Simulation summary

* C-on-O substitutional defect near the amorphous HfO2/amorphous InGaZn4O7 heterointerface, distance from interface 1 into the amorphous InGaZn4O7: 6.2 Å: HSE06 (remark: one site in one model; a metastable level; includes a wider rearrangement of the stack; an unsure charge correction; this method missed its lab check) +5/+4 trap level above the valence band edge of amorphous InGaZn4O7 1.01 eV
* N on O's site near the interface of amorphous Al2O3 on amorphous InGaZn4O7, 1.0 Å into the amorphous InGaZn4O7 from interface 1, at a site bonded to 1 Al + 2 Ga + 1 Zn: TASK (remark: one site in one model; a metastable level in HSE06; the glass itself may hold the carrier; includes a wider rearrangement of the stack; the same calculation in HSE06 missed its lab check) +3/+2 trap level above the valence band edge of amorphous InGaZn4O7 0.46 eV, +2/+1 trap level above the valence band edge of amorphous InGaZn4O7 0.84 eV, +2/0 trap level above the valence band edge of amorphous InGaZn4O7 0.25 eV